DFT results

r2SCAN gives Ca3Pt4Al7 [C2/m, monoclinic] a DOS(EF) of 0.36 per eV per atom.
r2SCAN gives AgV4S8 [C2/m, monoclinic] a DOS(EF) of 0.15 per eV per atom.
r2SCAN gives BaMg5Si2 [Immm] a DOS(EF) of 0.22 per eV per atom.
r2SCAN gives BaPt2Au [R-3m, rhombohedral] a DOS(EF) of 0.52 per eV per atom.
r2SCAN gives FeB-type YCu [Pnma] a DOS(EF) of 0.62 per eV per atom.
r2SCAN gives Sc2Pt [P-62m, hexagonal] a DOS(EF) of 1.04 per eV per atom.
r2SCAN predicts that Fe2CoGaC [C2/m, monoclinic] has a DOS(EF) of 0.50 per eV per atom.
r2SCAN gives Nb6VSn [Pm-3, cubic] a DOS(EF) of 0.67 per eV per atom.
r2SCAN predicts that YPdIn2 [I4mm] has a DOS(EF) of 0.36 per eV per atom.
r2SCAN predicts that NiRuIr3 [P2_1/m, monoclinic] has a DOS(EF) of 1.19 per eV per atom.
r2SCAN predicts that CuAgAu4 [C2/m, monoclinic] has a DOS(EF) of 0.26 per eV per atom.
r2SCAN gives VCo6Ga [P4/mmm, tetragonal] a DOS(EF) of 0.82 per eV per atom.
r2SCAN gives Ca3Ru4Si4 [I-43m, cubic] a DOS(EF) of 0.24 per eV per atom.
r2SCAN gives Sr2Pt2Ag [Immm] a DOS(EF) of 0.31 per eV per atom.
r2SCAN gives Ca2Rh2Cd [Immm] a DOS(EF) of 0.57 per eV per atom.
r2SCAN predicts that Cu6Au5Sb [Immm, orthorhombic] has a DOS(EF) of 0.29 per eV per atom.
r2SCAN predicts that LaRh2Ir [R-3m, rhombohedral] has a DOS(EF) of 0.89 per eV per atom.
r2SCAN predicts that BiMg2O4 [Fd-3m, cubic] has a DOS(EF) of 0.046 per eV per atom.
r2SCAN gives Ba4Sr15Mg [P4/mmm, tetragonal] a DOS(EF) of 0.62 per eV per atom.
r2SCAN predicts that SrPt2InGe [P4/nmm] has a DOS(EF) of 0.50 per eV per atom.
r2SCAN predicts that SrPd6Sb4 [P-6m2, hexagonal] has a DOS(EF) of 0.40 per eV per atom.
r2SCAN gives VPd9In2 [P4/mmm] a DOS(EF) of 0.63 per eV per atom.
r2SCAN gives Ti5VS10 [P-1, triclinic] a DOS(EF) of 0.34 per eV per atom.
r2SCAN+U+rVV10 predicts that In3Cr2Cl7 [C2/m, monoclinic] has a DOS(EF) of 0.074 per eV per atom.
r2SCAN predicts that YNbGe [P4/nmm, tetragonal] has a DOS(EF) of 0.32 per eV per atom.
r2SCAN predicts that ZrAuAl [Pnma] has a DOS(EF) of 0.44 per eV per atom.
r2SCAN predicts that PtGaSi [F-43m, cubic] has a DOS(EF) of 0.34 per eV per atom.
r2SCAN gives YHf2Ir3 [P4/mmm, tetragonal] a DOS(EF) of 0.68 per eV per atom.
r2SCAN predicts that Fe2CoCuN [P4/mmm, tetragonal] has a DOS(EF) of 0.79 per eV per atom.
r2SCAN gives La5Zn4Sn [P4/mmm, tetragonal] a DOS(EF) of 0.78 per eV per atom.
r2SCAN gives BaPdAl [Pbcm, orthorhombic] a DOS(EF) of 0.44 per eV per atom.
r2SCAN+rVV10 gives TiIrTe4 [P2/m, monoclinic] a DOS(EF) of 0.48 per eV per atom.